First-principles data

1. Cu (Fm-3m, no. 225), substitutional-interstitial Al-O pair (Al on the Cu site), 108-site supercell, 1.77 Å apart, sharing no host neighbours, O beside 5 Cu: DFT (r2SCAN) (remark: not checked against measurements) binding energy (positive for attraction) 0.661 eV